{"compound": "C substituting for Si at the coincidence interface of C54 TiSi2(001) with Ta-terminated WC-type TaN(0001)", "system": "1 solute atom/1.38 nm², supercell matching 7:19 surface cells, rotation θ = 4.2°, ε(TaN) = -1.2%, -1.8%, with a < b < c", "method": "RPBE", "remark": "not checked against measurements; an idealized interface, with no sites tried inside the TaN", "segregation energy from its most stable form, off the lattice sites beside an empty Si site, in bulk TiSi2 (negative if bound) (most stable site) [eV]": -2.00}